Computed values

Crystal	Symmetry	Case	Functional	Calculated VBM–CBM gap [eV]
Cu2Ag4Au2Al	Cm	-	HSE06	0.00
Mn3Co	P4/mmm	(110) surface, 3.9 Å film	HSE06	0.00